First-principles data

SrMg2PtIn (I4mm), neutral Sr vacancy, 25-atom cell by DFT-HSE06 → density of states within about 0.4 eV of the Fermi level 0.406 states/eV per atom
Sc₂Pd₄ZnIn (R3̄m), Mg substituting for Sc, 1 of 8 replaced by HSE12s → density of states within about 0.4 eV of the Fermi level 0.410 states/eV per atom